## amorphous InGaZnO4, O atom (neighbours Ga at 1.88 Å (which has 4 O), Zn at 1.96 Å (4 O), In at 2.11 Å (5 O), In at 2.19 Å (5 O); 3.05 Å from the defect) at an O vacancy holding one H (charge +1; as H on metal; the missing O was bonded to 1 In, 1 Ga and 1 Zn; nearest metals Zn at 1.9 Å, Ga at 2.0 Å, In at 2.2 Å, Ga at 2.6 Å and Ga at 2.9 Å)
r2SCAN results
remark: such values missed their lab check; a learned potential made the glass
¹⁷O C_Q: -2.06 MHz
quadrupole asymmetry parameter η: 0.34